First-principles data

Calculations on gas-phase SnH$_3$(NH$_2$) fragmenting into SnH$_2$(NH$_2$) and atomic hydrogen with B2GP-PLYP-D3(BJ)//ωB97X-D3(BJ) (remark: not checked against measurements) yield a bond dissociation energy at 0 K of 3.00 eV.
With B2GP-PLYP-D3(BJ)//ωB97X-D3(BJ), we obtain for the gas-phase dissociation SiF(OEt) → SiF + OEt (remark: not checked against measurements; a structure keeps a stray imaginary mode) a bond dissociation energy at 0 K of 4.96 eV.